DFT results

r²SCAN+D3(BJ) gives BiTaO5 (space group C2/c) a mean electronic relative permittivity of 3.963 and a long-wavelength refractive index (mean over directions) of 1.991.